Compound, Space group, System, Functional, Remark, Result
tetragonal (P42/nmc) ZrO2 with Sc on 6.25% of the cation sites and V on 6.25% of the cation sites, -, "stress-free, one quasi-random Zr28Sc2V2O64 cell", r²SCAN, "not checked against measurements; the tetragonal cell is distorted, and is tetragonal only on average", shortest pseudocubic lattice parameter 5.085 angstrom; intermediate edge length of the pseudocubic cell 5.102 angstrom; largest pseudocubic lattice parameter 5.221 angstrom
a Si dangling bond (backed by three Si) near the interface of Al2O3 on Si(001), -, "0.9 Å into the Si from interface 1, the upper (001) face of Si against Al2O3, total charge 0, reaction: Si-H + HF → Si-F + H2", r2SCAN+rVV10 + transition-state theory with a kT/h prefactor, one path at one site in one model; the bonds that change differ from those named; not checked against measurements, "log₁₀ of the forward reaction rate (s⁻¹) including zero-point energy at 125 °C -8.8; log₁₀ of the forward reaction rate (s⁻¹) including zero-point energy at 400 °C 0.3; log10 of the reverse-reaction rate per second with zero-point vibrational energy correction, 125 °C -9.8; log10 of the reverse-reaction rate per second with zero-point vibrational energy correction, 400 °C -0.3"
Ta-doped 2H-WS2 (P63/mmc) with 2% of W sites substituted (3.7×10²⁰ cm⁻³), -, "bulk layered crystal, periodic array of neutral dopants, at the undoped r2SCAN+rVV10 lattice", r2SCAN on r2SCAN+rVV10 geometries, not checked against measurements, Δ(E_VBM − EF) on switching on spin-orbit coupling for the pristine host in the rigid-band approximation (RBA) at the same p-type carrier density -0.001 eV
amorphous Al2O3 with 7.2 OH/nm², -, "reaction O-H* + MoO2Cl2 → O-MoO2Cl* + HCl at a full inhibitor layer of butyl(dimethylamino)dimethylsilane (bound by SiMe2(nBu)(NMe2) + H* → SiC6H15* + C2H7N; 2.7 per nm²), less one molecule per cell,, 1.11 nm² cell, gas at 10 Pa", transition-state theory on optB88-vdW//r2SCAN+rVV10, not checked against measurements; one patch of a glass that a learned potential made; the reference layer relaxed to a lower form; the slab has a lower form; with estimated vibrations, Arrhenius activation energy of the reaction from the adsorbed state at 400 °C 0.85 eV; decadic logarithm of the rate coefficient in s⁻¹ for reaction out of the adsorbed state at 400 °C 6.8; log10 of the rate constant of the reverse reaction in s⁻¹ at 400 °C 9.0; log10 of the reaction probability at 400 °C -4.2
amorphous InGaZnO4 of low density (5.24 g/cm³), -, "O atom (bonded to 2 In and 1 Ga; 2.86 Å from the defect) at interstitial H (charge -1; as a hydroxyl; nearest metals In at 2.6 Å, In at 2.6 Å, Ga at 2.7 Å, Ga at 2.8 Å and In at 2.8 Å)", HSE06 on r2SCAN geometries, "such values missed their lab check; a learned potential made the glass; metals trap two of the electrons, and in HSE06 such forms are almost never as stable as charge +1", ¹⁷O quadrupole coupling C_Q (eQV_zz/h) 4.18 MHz
tetragonal (P42/nmc) HfO2 with Lu on 18.8% of the cation sites and compensating vacancies on 4.69% of the O sites, -, "stress-free, one quasi-random Hf26Lu6O61 cell", GGA-PBEsol, "the same calculation in r2SCAN+rVV10 missed its lab check; the tetragonal cell is distorted, and is tetragonal only on average; nearer to cubic than to tetragonal", "mean strain-clamped static permittivity, electronic plus ionic 28.2; minimum principal value of the static relative permittivity tensor at fixed strain 25.8; intermediate principal value of the clamped static dielectric tensor 28.1; ε_max^S (static, largest principal value) 30.8"
cubic AuAl2 (purple plague), "Fm-3m, No. 225", "interstitial H diffusion, no tunneling", PBEsol + harmonic transition-state theory on rescaled r2SCAN geometries and vibrations, "not checked against measurements; rough, as the barrier is comparable to kT", "log10 diffusivity (m²/s, T = 100 °C) -8.0; log10 diffusivity (m²/s, T = 400 °C) -7.8; log10 diffusivity (m²/s, T = 800 °C) -7.8; activation energy for diffusion from the Arrhenius slope at 400 °C 0.02 eV; base-10 logarithm of the Arrhenius prefactor for diffusion in m²/s at 400 °C -7.6"
HF on aminated m-HfO2(001) (3.8 bridging NH2 and 3.8 bridging OH per nm²), -, "coverage 0.95 per nm², reacted: split into F (on Hf) and H (on N), 1 F-H bond opened", RPBE-D3//r2SCAN+rVV10, "not checked against measurements; the surface is metastable, as it has a lower form; other products may be lower", reactive adsorption energy from the gas (negative if exothermic) -1.79 eV
amorphous oxide with a metal composition of In:Ga:Zn = 1:4:1, -, "Ga atom (bonded to 5 O at 1.86 to 2.29 Å), defect-free, quenched sample 2", r²SCAN, such values missed their lab check; a learned potential made the glass, gallium-71 quadrupolar coupling C_Q -20.3 MHz; quadrupolar asymmetry 0.47
β-Ga2O3, C2/m, "Ge on Ga's site next to a vacancy of Ga, in its lowest form at each charge", DD-r2SCAN, not checked against measurements, "relaxation volume of the defect with charge -2, electron chemical potential at the VBM -0.2 Å3; ΔV_rel (q = -2, EF = EC) -14.6 Å3; slope of defect formation energy vs. (001) biaxial tensile strain, charge state -2, Fermi level at VBM 96 meV/%; strain coefficient of the formation energy for uniaxial stress along [100], tension positive, charge state q = -2, EF = VBM -94 meV/%"
bare Ru(0001), -, "C atom (bonded to 3 H and C) of intact adsorbed EtOH, coverage 0.99 per nm²", r2SCAN ΔSCF on r2SCAN+rVV10 geometries, -, C 1s XPS peak position on a Fermi-referenced binding-energy scale calibrated with one measured line 284.67 eV
monoclinic polymorph of Hf0.25Zr0.75O2 (space group P21/c), -, "stress-free, one quasi-random Zr24Hf8O64 cell", HSE06, not checked against measurements, mean optical dielectric constant 4.45
diamond cubic Si, Fd-3m, "interstitial Rh, net spin 2 μB at charge +1 and 1 μB at charge 0", HISS, -, configuration coordinate displacement ΔQ for the +1/0 transition 1.68 amu^½ Å; maximum displacement of any atom between the q = +1 and q = 0 geometries 0.14 angstrom
tetragonal YAu2, "I4/mmm, No. 139", "(001) top surface, current along [100], single crystal with fully diffuse surfaces", r2SCAN + a Boltzmann size-effect model, not checked against measurements; its bulk resistivity comes from a calculation that missed its lab check, "ρ_film (5 nm, 295 K) 23.9 micro-ohm cm; ρ_film (10 nm, 295 K) 18.5 micro-ohm cm; ρ_film (20 nm, 295 K) 15.4 micro-ohm cm"
antiparallel BL PtS2 in the AbC AcB → AbC BaC sliding transition, -, "under a vertical pressure of 1 GPa, sites lettered from the bottom, anions in capitals", rev-vdW-DF2, the same calculation in r2SCAN+rVV10 missed its lab check; sensitive to the choice of valence shells, "domain wall (DW) width (shear type, Frenkel-Kontorova estimate) 2.54 nm"
(01-12) GaF3 at the fivefold site, -, "ligand transfer F* + Al(CH3)3 → CH3* + AlF(CH3)2, which hands CH3 to a top Ga atom (originally bonded to 5 F), 2.01 nm² cell", ωB97M-V//r2SCAN+rVV10, not checked against measurements; a ligand has nearly transferred in the adsorbed state, E_ads before reaction (negative = bound) -2.47 eV
"solid Ta(C5H15N2Si)2(C6F5N)Cl (C5H15N2Si has SMILES CN(C)[N-][Si](C)(C)C, C6F5N has SMILES [N-2]c1c(F)c(F)c(F)c(F)c1F)", -, "molecular crystal, space group P21/c, 4 formula units per primitive cell", r2SCAN-D4//rev-vdW-DF2, the same calculation in rev-vdW-DF2 missed its lab check on differences between like compounds, electronic sublimation energy (no vibrational corrections) 134.9 kJ/mol; estimated sublimation enthalpy ΔH_sub at 298 K (static ΔE_sub − 2RT) 130.0 kJ/mol; D4 vdW part of the vibrationless sublimation energy 82.6 kJ/mol
gaseous W(OSi(NH2)3)F5, -, -, ωB97X-D3(BJ), -, total dipole moment 5.51 D
gas-phase dissociative ionization e⁻ + InMePh → InMe + Ph⁺ + 2 e⁻, -, -, r2SCAN-D4//ωB97X-D3(BJ), not checked against measurements, thermodynamic threshold energy at 0 K 9.72 eV
polar Pca2₁ HfO2 with cation-site fractions of 6.25% Lu and 6.25% Ta, -, "stress-free, one quasi-random Hf28Lu2Ta2O64 cell", GGA-PBEsol, not checked against measurements, Hill-averaged bulk modulus 217 GPa; shear modulus (Voigt–Reuss–Hill average) 111 GPa
gas-phase electron-impact dissociative ionization e + TeO(OH) → TeO⁺ + OH + 2e, -, -, CCSD(T)//ωB97X-D3(BJ), not checked against measurements, thermodynamic threshold energy at 0 K 11.93 eV
α-cristobalite SiO2(101) surface with 2.4 OSi(CH3)3 and 2.4 OH groups per nm², -, "C atom (in CO2; bonded to 2 O, and to C of the surface) of reacted CO2 (turned into C2H3O2 (with CH3 from the slab, on Si)), coverage 0.61 per nm²", r2SCAN on r2SCAN+rVV10 geometries, one of several forms of this termination; other products may be lower, ground-state Bader charge of C 1.56 e
MoF6* → MoF5* + F* on Mo(110) already carrying 23.2 × 10¹⁴ B adatoms/cm², -, 1.12 nm² cell, r2SCAN+rVV10//rev-vdW-DF2, "the same calculation in rev-vdW-DF2 missed its lab check on clean surfaces' barriers; only an estimate, as no saddle converged", apparent activation energy relative to the gas-phase reactant -0.95 eV
clean Cu(111) surface, -, "reaction nPrCOOH → C4H7O2* + H* (by O-H scission; nPrCOOH = butanoic acid), 0.88 nm² cell", optB88-vdW//r2SCAN+rVV10, r2SCAN+rVV10 missed its lab check on barriers, energy barrier with respect to the adsorbed state 0.75 eV; ETS relative to the separated reactants 0.06 eV